diamond cubic Si (space group Fd-3m), (Vac_{Si}–Liᵢ) defect complex, charge +1, spin 1, about Cs symmetry, nucleus: Si with 4 Si at 2.35 to 2.36 Å, 3.65 Å from the atom with the most spin, mean of 2 alike | HSE | ∫(ρ↑ − ρ↓) dV over the atom's Voronoi cell 0.033 electrons | l = 0 projected spin population in the atom's PAW sphere 0.002 electrons | integrated p spin density inside the atomic PAW sphere 0.013 electrons | d contribution to the site's PAW-sphere spin magnetisation 0.001 electrons
4H-SiC, (B_{C}–Vac_{C}) defect complex, 4H polytype, charge 0, spin 1/2, on the quasi-cubic site of C and the quasi-cubic site of C, about C1 symmetry, nucleus: Si with 3 C at 1.85 to 1.91 Å, with the most spin | r2SCAN on HSE06 geometries | ∫(ρ↑ − ρ↓) dV over the atom's Voronoi cell 0.211 electrons
baddeleyite-type HfO₂, Vac_{O} defect, charge +1, spin 1/2, on the O site with 3 Hf at a mean 2.08 Å, about C1 symmetry, nucleus: Hf with 6 O at 2.03 to 2.22 Å, with the most spin | PBEsol on HSE06 geometries | ∫(ρ↑ − ρ↓) dV over the atom's Voronoi cell 0.247 electrons